Calculated properties

According to r2SCAN+rVV10, PtP₂S₆ (R3) (temperature: 300 K) has a 50% thermal conductivity accumulation frequency of 50 cm⁻¹ and a 90% thermal conductivity accumulation frequency of 87 cm⁻¹.
According to DFT-r2SCAN, Sm₃(BO₃)S₃ (P1̄) (remark: 4f levels left out) has an energy above the hull (EAH) of 0.0 meV/atom and a theoretical density of 5.79 g/cm^3.
According to HSE06 + spin-orbit coupling, Ba6AsP3 (R3) has an undoped Seebeck coefficient at 900 K in the density-of-states scattering model of -748 μV K⁻¹.
According to DFT-r2SCAN, RbAuF₆ (R3̄) has an ion-clamped dielectric constant of 2.45, an ionic dielectric constant ε_ion of 2.07, a RI of 1.57, a birefringence δ of 0.030, a below-gap reflectance of 0.049 and an electronic dipole polarizability of 9.87 Å³ per formula unit.
According to DFT-r2SCAN, Li₂MgGeO₄ (lithium magnesium germanate) (Pmn2₁) (temperature: 300 K) has an a-axis lattice thermal conductivity of 25 W/m-K, a κL along b of 12 W/m-K and a LTC along the c-axis of 20 W/m-K.
According to DFT-r2SCAN, PtP₂O₇ (platinum pyrophosphate) (P2₁/c) (temperature: 600 K) has a 50% quantile of the κL-weighted phonon frequency distribution for a 100 nm grain size of 59 cm⁻¹ and a 90% quantile of the κL-weighted phonon frequency distribution for a 100 nm grain size of 174 cm⁻¹.
According to r2SCAN+rVV10, Bi3AsSe3 (P21/m) has a mean atomic volume of 29.7 Å³/atom.
According to r2SCAN+rVV10, CdInSbS (R3m) (remark: may be too low, without LO-TO splitting) has a high-frequency edge of the phonon DOS of 303 cm⁻¹.
At the DFT-r2SCAN level, YMgCuP₂ (P3m1) (temperature: 300 K) shows a lattice thermal conductivity (kL) of 2.4 W/m-K, a phonon thermal conductivity of the isotopically pure crystal of 2.5 W/m-K, a lattice thermal conductivity κL for 100 nm grains of 1.8 W/m-K, a lattice thermal diffusivity of 1.2 mm²/s, a CV/V of 1.98 MJ/(m³ K) and a heat-capacity-weighted anharmonic linewidth-to-frequency ratio in percent of 5.0.
At the DFT-r2SCAN level, Y₃MnInS₇ (P6₃) (temperature: 300 K) shows a phonon thermal conductivity in the a direction inside one 100 nm grain of 0.83 W/m-K, a b-axis κph within one 100 nm crystallite of 0.83 W/m-K and a lattice thermal conductivity along the c axis within a single 100 nm grain of 1.2 W/m-K.
According to DFT-r2SCAN, Sr₆ScGa(BO₃)₆ (R3̄) has a percent a-axis strain at 1% volumetric strain of 0.40 and a Δc/c0 in percent at a ΔV/V0 of 1% of 0.20.
According to HSE06 + spin-orbit coupling, n-type conduction in Ge₂TeSe (Pm) has a thermopower at 900 K for a doping level of 1e+18 cm⁻³ of 44 μV K⁻¹, a thermopower at 900 K for a doping level of 1e+19 cm⁻³ of -60 μV K⁻¹, a thermopower at 900 K for a doping level of 1e+20 cm⁻³ of -175 μV K⁻¹ and a thermopower at 900 K for a doping level of 1e+21 cm⁻³ of -98 μV K⁻¹.